formula & functional & remark & result \\
\hline
Ni (111)/tetragonal zirconia-type HfO$_{2}$ (101) interface & r²SCAN+rVV10 & this method failed a lab check: a work of adhesion's change between two substrates & work of separation W$_{sep}$ 1.46 J/m²; interfacial work of adhesion (bounded above by 2γ of the metal) 1.46 J/m²; θ$_{c}$ 114 ° \\
hexagonal GaN (10$\bar{1}$0) deposited on HgCdO$_{2}$ (100) & r²SCAN+rVV10 & - & work of separation W$_{sep}$ 1.03 J/m²; minimum atom–atom distance between film and substrate 1.91 angstrom; interface dipole 0.369 eV \\
CaF$_{2}$ (111) deposited on MnF$_{2}$ (100) & r²SCAN+rVV10 & - & work of separation W$_{sep}$ 0.764 J/m²; minimum atom–atom distance between film and substrate 2.04 angstrom; interface dipole -0.820 eV \\
Mg$_{3}$Sb$_{2}$ (0001) deposited on PbI$_{2}$ (0001) [4H polytype] & r²SCAN+rVV10 & - & work of separation W$_{sep}$ 0.289 J/m²; minimum atom–atom distance between film and substrate 3.08 angstrom; interface dipole 0.0322 eV \\
cubic ZrO$_{2}$ (110) deposited on SiSe$_{2}$ (010) & r²SCAN+rVV10 & - & work of separation W$_{sep}$ 0.339 J/m²; minimum atom–atom distance between film and substrate 2.76 angstrom; interface dipole 0.390 eV \\
Pnma CaSc2O4(001) on I4/mmm Ca4As2O(001) & r²SCAN+rVV10 & - & work of separation W$_{sep}$ 0.922 J/m²; minimum atom–atom distance between film and substrate 2.35 angstrom; interface dipole -0.498 eV \\
P63mc BeO(10-10) on I-42d AgInS2(110) & r²SCAN+rVV10 & - & work of separation W$_{sep}$ 0.782 J/m²; minimum atom–atom distance between film and substrate 2.16 angstrom; interface dipole -0.804 eV \\
ScAl$_{3}$ (100) deposited on cubic TaN (100) & r²SCAN+rVV10 & - & work of separation W$_{sep}$ 2.03 J/m²; minimum atom–atom distance between film and substrate 2.19 angstrom; contact potential difference V$_{CPD}$ 0.720 eV \\
TiN(001) on ZrSiO4(100) (zircon structure) & r²SCAN+rVV10 & this method failed a lab check: a work of adhesion's change between two substrates & work of separation W$_{sep}$ 0.760 J/m²; interfacial work of adhesion (bounded above by 2γ of the metal) 0.760 J/m²; θ$_{c}$ 125 ° \\
bilayer SrCl2(H2O)2 & r²SCAN+rVV10 & - & ideal work of separation 0.574 J/m²; interlayer shear force constant per unit area 32.1 GPa/nm; vertical distance between the layers' facing surface atoms 1.41 angstrom \\
Ta$_{4}$AlC$_{3}$ (0001) deposited on SnO$_{2}$ (100) & r²SCAN+rVV10 & this method failed a lab check: work of separation & work of separation W$_{sep}$ 4.03 J/m² \\
Nb (110) deposited on AlSb (110) & r²SCAN+rVV10 & this method failed a lab check: work of separation & work of separation W$_{sep}$ 2.35 J/m² \\